Calculated properties

Compound; Symmetry; Case; Functional; Remark; Result
tetragonal Ni2MnTa; No. 123; -; r²SCAN; -; frequency of the lowest Γ-point optical mode (negative values denote imaginary frequencies) 147.2 1/cm
tetragonal NbNO5; No. 129; -; r²SCAN; -; "elastic stiffness constant C13 59.07 GPa; elastic stiffness constant C44 47.74 GPa; ν (Hill average) 0.276; longitudinal sound velocity v_l (polycrystalline) 7.760 km s⁻¹; transverse elastic wave velocity in the polycrystal 4.318 km s⁻¹; Θ_D (elastic) 649.4 K"
cubic NbGaBa2O6; No. 225; -; PBEsol; -; V/N 12.9 A^3/atom
fergusonite LuNbO4; C2/c; +3% biaxial strain in the (001) plane; PBEsol; -; "strong-absorption edge at α = 10 × 10⁴ cm⁻¹ 4.312 eV; 589 nm reflectivity 16.24 %; index of refraction at 589 nm 2.350; extinction coefficient k at 589 nm 0.000; index of refraction at 193 nm 2.716; extinction coefficient k at 193 nm 0.947"
tetragonal Au4ScCa3; No. 123; -; PET-MAD-S 1.6 (machine-learned potential); -; "elastic stiffness constant C44 26.20 GPa; ν (Hill average) 0.310; longitudinal sound velocity v_l (polycrystalline) 3.264 km s⁻¹; transverse elastic wave velocity in the polycrystal 1.712 km s⁻¹; Θ_D (elastic) 202.0 K"
tetragonal Al4Ni5Ta; No. 123; -; MACE-MPA-0 (machine-learned potential); -; V/N 12.4 A^3/atom
tetragonal MgGeAs2 (magnesium germanium arsenide); No. 122; -; GLLB-SC; -; conduction-band effective mass 0.11 mₑ
orthorhombic CH4N2Se; No. 26; -; r²SCAN+D3(BJ); -; hole effective mass m_h* harmonically averaged over directions 1.129 mₑ
orthorhombic Ga2In3As3Sb2; No. 44; -1.5% axial strain in the [010] direction; HSE06; -; computed band-gap energy 0.28 eV
hexagonal PbHgLa; No. 186; -; HSE06; -; incompressibility 51 GPa
orthorhombic NiPt3Co2Fe6; No. 38; +0.75% (100) biaxial strain; SevenNet-l3i5 (machine-learned potential); -; "energy relative to the unstrained structure 0.989 meV per atom; mean in-plane normal stress in the tension-positive convention 1.612 GPa"
rhombohedral Al2Ga2P3Sb; No. 160; -; PBEsol; -; "elastic stiffness constant C44 34.62 GPa; ν (Hill average) 0.272; Vickers hardness (empirical model) 5.797 GPa; longitudinal sound velocity v_l (polycrystalline) 5.679 km s⁻¹; transverse elastic wave velocity in the polycrystal 3.179 km s⁻¹; Θ_D (elastic) 374.3 K"
orthorhombic MoNb2O8; No. 35; -; HSE06; doubtful: it includes the strain energy of another functional's geometry; formation enthalpy -2.47 eV/atom
InGeS3; C2/m; at 1 GPa; evGW0@r²SCAN; -; computed band-gap energy 1.96 eV
orthorhombic Pb2SrSe3; No. 71; -; PET-OMAD-S (machine-learned potential); -; "G_H 23.09 GPa; Hill-averaged Young's modulus 59.41 GPa; ν (Hill average) 0.286; longitudinal sound velocity v_l (polycrystalline) 3.309 km s⁻¹; transverse elastic wave velocity in the polycrystal 1.811 km s⁻¹; Θ_D (elastic) 195.6 K"
Ba2MnZnO2SeS; P3m1; -; PBEsol; -; V/N 21.9 A^3/atom